Formula  Space group  System  Functional  Remark  Theoretical band gap [eV]
AlCaGaS4  P4/nbm, #125  same cell size and shape as SrGaAlS4  HSE06  -  3.62
GaAl3Sb4  P3m1  -  LDA  -  0.52
AuGaI4  I-4, #82  same cell size and shape as AgGaI4  evGW0@r²SCAN  -  3.68
GeSn  Pmna, #53  -  HISS  -  0.00
Ba4PbSe4Te  I4/m, #87  -  HSE06  -  2.40
AgErTe2  R-3m, #166  -  r2SCAN  doubtful: the cell isn't fully relaxed  0.00
LiNaO4SiSr  I-4, #82  ε_biax = -1% in the (001) plane  r²SCAN+D4  -  5.51
WTiSi  Pmmn  -  HISS+SOC  -  0.00